DFT results

Task: estimate the HSE06 result for the (10-10) face of 4H-SiC (film thickness: 10.7 Å, termination: H).
Answer: ionization energy 5.59 eV